- non-crystalline HfO2 layer over a non-crystalline In3GaZn2O8 underlayer, O atom (bonded to 1 O at 1.47 Å and 2 Hf at 2.16 to 2.20 Å; bonded to the added O; 0.1 Å into the amorphous HfO2 from the interface) at interstitial O (charge 0; 0.4 Å into the amorphous In3GaZn2O8 from the interface) in a stack: r2SCAN ΔSCF on HSE06 geometries (remark: atoms' shifts narrowly missed their lab check; one small model of the interface) ΔBE(O 1s) vs. the interior mean of defect-free amorphous HfO2 2.27 eV
- bilayer of WSiGeN4 (N-Si-N-W-N-Ge-N from the bottom) on WSiGeN4 (N-Ge-N-W-N-Si-N from the bottom) midway between AbBcBbA BcCaCcB and AbBcBbA CaAbAaC stacking, site letters run upward through the stack, cations lowercase and anions uppercase: HSE06-D3(BJ) on r2SCAN+rVV10 geometries (remark: not checked against measurements; sensitive to the layer spacing, which this method didn't relax) E − E(AbBcBbA BcCaCcB) 19.79 meV per unit cell